DFT results

Compound	Symmetry	Case	Method	Remark	Result
Ba7La16Cu4MgPt4O40	#1	-	r2SCAN+U	-	volume 15.6 Å³ per atom
PdRhO2 delafossite (01-12) surface	-	-	r2SCAN	-	work function 4.74 eV
Ho3AlC3	Pmma	-	r2SCAN+rVV10	-	density 7.63 g/cm³; energy above competing phases -1 meV/atom; states at Fermi level 0.27 per eV per atom
Rb2S3	#36	-	the study of doping limits (r2SCAN+rVV10, against HSE06's band edges)	-	n-type doping limit below the conduction-band bottom 0.43 eV
cubic NiP2	Pa-3	interstitial C	r2SCAN	with the framework broken	binding energy of one added C atom -3.00 eV
Fe5Ga3Ge2	C2/m	-	r2SCAN	-	largest atomic moment 2.62 μB; magnetisation 0.00 T; size of the spin polarisation at Fermi level 0.00 %; lead of parallel spins over the best other order -52 meV per magnetic atom
Cs4AuCl	#10	-	HSE06	-	calculated band gap 0.00 eV
HfW2O8	#13	-	the study of doping limits (r2SCAN, against HSE06's band edges)	-	p-type doping limit above the valence-band top 2.30 eV
Tb16FeP15	#229	-	PBEsol	-	bulk modulus 90 GPa
AgHgS	#12	-	HSE06	-	calculated band gap 1.71 eV
AgAlSnSe4	#82	-	r2SCAN	-	bulk modulus 32 GPa
ErCu2ScTe4	P3m1	-	HSE06	4f levels left out	calculated least direct gap 1.49 eV; calculated band gap with spin-orbit coupling 0.72 eV
MgGeTeO6	P-31c	-	r2SCAN	-	volume 10.8 Å³ per atom
NdIr2Zn9 (210) surface	#141	-	r2SCAN	-	surface energy 1.24 J/m²
Tb2Pd5Ge2	#123	-	r2SCAN	-	density 10.38 g/cm³; energy above competing phases 6 meV/atom; states at Fermi level 0.31 per eV per atom
MnIr7	#225	-	r2SCAN+rVV10	-	density 20.80 g/cm³; cohesive energy 7.22 eV/atom
PaPt8	I4/mmm	-	r2SCAN	-	magnetic moment 0.00 μB per atom
Fe29InO40	#82	-	r2SCAN+U	-	magnetic moment 0.67 μB per atom
LiAlTiO4	Imma	-	HSE06	-	calculated least direct gap 4.34 eV
Na2GeSe3	P21/c	(100) surface	the study of adsorption in HSE06 (starting from r2SCAN+rVV10's structures)	-	adsorption energy of H by HSE06 0.98 eV
Ta3TeI4Br3	#156	-	HSE06+D3	-	calculated band gap 1.45 eV
TiWNi6	#123	-	r2SCAN	-	magnetic moment 0.21 μB per atom
WMo	Cmmm	(131) surface	r2SCAN	-	surface energy 3.43 J/m²
FeCo6In3 (102) surface	#11	-	r2SCAN	-	work function 4.15 eV